Simulation summary

| Compound | Functional | Remark | Formation energy [eV] |
|---|---|---|---|
| three-coordinated O vacancy next to the Y dopant in ZrO2 (Δμ(O) = −3.9 eV) | VASP (PBEsol, Makov-Payne) | Fermi level 2 eV below the conduction edge | 0.625 |
| 4-fold vacancy in polar HfO2 (Δμ(O) = −1 eV) | VASP (PBEsol, Makov-Payne) | Fermi level 2 eV below the conduction edge | 4.72 |